DFT results

Compound, Space group, Functional, Magnetization M [μB/atom]
zircon-type lutetium orthovanadate, I4₁/amd, r²SCAN, 0.0